DFT results

[r²SCAN] amorphous indium gallium zinc oxide with an atomic ratio of In:Ga:Zn = 4:2:3, Ga atom (with a share of the trapped electrons; neighbours O at 1.90, 1.94 and 1.99 Å; nearest metal Zn at 2.68 Å; 1.66 Å from the defect) at an O vacancy holding one H (charge -1; as H on metal; the missing O was bonded to 1 In, 1 Ga and 2 Zn; nearest metals Zn at 1.6 Å, Ga at 1.7 Å, Zn at 2.0 Å, In at 2.6 Å and Zn at 3.2 Å) (remark: such values missed their lab check; a learned potential made the glass; it may ionize in a larger cell; metals trap two of the electrons, and in HSE06 such forms are almost never as stable as charge +1): quadrupole coupling C_Q of ⁷¹Ga = -15.3 MHz, field-gradient asymmetry η = 0.74
[rev-vdW-DF2] clean Si0.5Ge0.5(001)-2×1, band of the rock of CH3 bonded to Si (mixed with the wag of SiH2 bonded to C and Si; 2 modes per cell) at the reacting site after the step SiH3CH3(g) → SiH2CH3* + H* (at the two atoms of one dimer (bare Si and bare Si)), 2.5 nm² cell (remark: the product may have lower forms): harmonic wavenumber (intensity-weighted mean) = 838 cm-1